cubic PtInTl intermetallic (F-43m) was studied in r²SCAN, where its cell volume per atom equals 23 Å³ per atom. monoclinic Ni2CuAl3 intermetallic (Pm) (+0.75% biaxial strain parallel to (100)) was studied in EAM (force field) (remark: doubtful: it relaxed to a cell whose proportions differ from the given one's by over 8%), where its cell volume per atom equals 14 Å³ per atom. Within MACE-MPA-0+D3(BJ) (machine-learned potential), trigonal Mg2AsCl (P3m1) (-1.2% biaxial strain parallel to (0001)) is found to have a cell volume per atom of 22 Å³ per atom. Within LDA, orthorhombic Ce2SiGe (Pmn21) is found to have a cell volume per atom of 22 Å³ per atom.